Calculated properties

hexagonal intermetallic Y$_3$NiGa$_3$Sn$_2$ in P-62m, no. 189 by r²SCAN → interband imaginary permittivity ε″ at 0.5 eV 23, interband imaginary permittivity ε″ at 0.75 eV 17, interband imaginary permittivity ε″ at 1 eV 24, interband imaginary permittivity ε″ at 1.25 eV 26, interband imaginary permittivity ε″ at 1.5 eV 25, interband imaginary permittivity ε″ at 2 eV 25
cubic intermetallic Ag$_3$Ga$_8$ in Pm-3m, no. 221 by r²SCAN → interband imaginary permittivity ε″ at 3 eV 7.3, interband imaginary permittivity ε″ at 5 eV 3.1
tetragonal intermetallic Pd$_2$Ag$_6$Au in P4$_2$/mnm, no. 136 by r²SCAN → interband imaginary permittivity ε″ at 0.5 eV 25, interband imaginary permittivity ε″ at 0.75 eV 7.8, interband imaginary permittivity ε″ at 1 eV 4.7, interband imaginary permittivity ε″ at 1.25 eV 4.2, interband imaginary permittivity ε″ at 1.5 eV 6.6, interband imaginary permittivity ε″ at 2 eV 9.5
TiNb5C6 in C2/m by r²SCAN → interband imaginary permittivity ε″ at 0.5 eV 36, interband imaginary permittivity ε″ at 0.75 eV 21, interband imaginary permittivity ε″ at 1 eV 9.7, interband imaginary permittivity ε″ at 1.25 eV 8.1, interband imaginary permittivity ε″ at 1.5 eV 7.9, interband imaginary permittivity ε″ at 2 eV 9.4
tetragonal intermetallic LaAg$_6$Al$_2$ in P4/mmm, no. 123 by r²SCAN → interband imaginary permittivity ε″ at 0.5 eV 74, interband imaginary permittivity ε″ at 0.75 eV 60, interband imaginary permittivity ε″ at 1 eV 49, interband imaginary permittivity ε″ at 1.25 eV 30, interband imaginary permittivity ε″ at 1.5 eV 22, interband imaginary permittivity ε″ at 2 eV 14
monoclinic intermetallic Zr$_5$Pt in Cm, no. 8 by r²SCAN → interband imaginary permittivity ε″ at 0.5 eV 107, interband imaginary permittivity ε″ at 0.75 eV 64, interband imaginary permittivity ε″ at 1 eV 48, interband imaginary permittivity ε″ at 1.25 eV 40, interband imaginary permittivity ε″ at 1.5 eV 31, interband imaginary permittivity ε″ at 2 eV 23
hexagonal intermetallic HfSn$_2$ in P6$_2$22, no. 180 by r²SCAN → interband imaginary permittivity ε″ at 0.5 eV 45, interband imaginary permittivity ε″ at 0.75 eV 26, interband imaginary permittivity ε″ at 1 eV 34, interband imaginary permittivity ε″ at 1.25 eV 28, interband imaginary permittivity ε″ at 1.5 eV 29, interband imaginary permittivity ε″ at 2 eV 25
Ba2InSbAs in P21/m by r²SCAN+rVV10 → interband imaginary permittivity ε″ at 3 eV 11, interband imaginary permittivity ε″ at 5 eV 6.9
trigonal tantalum heminitride in P-31m, no. 162 by r²SCAN → interband imaginary permittivity ε″ at 0.5 eV 23, interband imaginary permittivity ε″ at 0.75 eV 16, interband imaginary permittivity ε″ at 1 eV 19, interband imaginary permittivity ε″ at 1.25 eV 24, interband imaginary permittivity ε″ at 1.5 eV 28, interband imaginary permittivity ε″ at 2 eV 24
cubic AlW$_4$S$_8$ (aluminum tungsten sulfide) in F-43m, no. 216 by r²SCAN → interband imaginary permittivity ε″ at 0.5 eV 3.2, interband imaginary permittivity ε″ at 0.75 eV 0.31, interband imaginary permittivity ε″ at 1 eV 0.03, interband imaginary permittivity ε″ at 1.25 eV 3.4, interband imaginary permittivity ε″ at 1.5 eV 0.15, interband imaginary permittivity ε″ at 2 eV 2.9
orthorhombic Sc$_2$RhB$_6$ (scandium rhodium boride) in Pbam, no. 55 by r²SCAN → interband imaginary permittivity ε″ at 0.5 eV 52, interband imaginary permittivity ε″ at 0.75 eV 34, interband imaginary permittivity ε″ at 1 eV 19, interband imaginary permittivity ε″ at 1.25 eV 13, interband imaginary permittivity ε″ at 1.5 eV 12, interband imaginary permittivity ε″ at 2 eV 17
monoclinic intermetallic La$_3$Pt$_3$Al$_8$ in C2/m, no. 12 by r²SCAN → interband imaginary permittivity ε″ at 3 eV 14, interband imaginary permittivity ε″ at 5 eV 8.5
tetragonal intermetallic Ti$_4$WIr$_3$ in I4/mmm, no. 139 by r²SCAN → interband imaginary permittivity ε″ at 0.5 eV 36, interband imaginary permittivity ε″ at 0.75 eV 23, interband imaginary permittivity ε″ at 1 eV 24, interband imaginary permittivity ε″ at 1.25 eV 25, interband imaginary permittivity ε″ at 1.5 eV 32, interband imaginary permittivity ε″ at 2 eV 48
hexagonal Nb$_4$SnC$_2$As in P-6m2, no. 187 by r²SCAN → interband imaginary permittivity ε″ at 0.5 eV 64, interband imaginary permittivity ε″ at 0.75 eV 57, interband imaginary permittivity ε″ at 1 eV 29, interband imaginary permittivity ε″ at 1.25 eV 27, interband imaginary permittivity ε″ at 1.5 eV 27, interband imaginary permittivity ε″ at 2 eV 20
tetragonal Ti$_6$C$_2$N in P4$_2$/mnm, no. 136 by r²SCAN → interband imaginary permittivity ε″ at 3 eV 14, interband imaginary permittivity ε″ at 5 eV 7.4
Ni2RhSb in P4/mmm by r²SCAN → interband imaginary permittivity ε″ at 0.5 eV 30, interband imaginary permittivity ε″ at 0.75 eV 48, interband imaginary permittivity ε″ at 1 eV 54, interband imaginary permittivity ε″ at 1.25 eV 46, interband imaginary permittivity ε″ at 1.5 eV 44, interband imaginary permittivity ε″ at 2 eV 33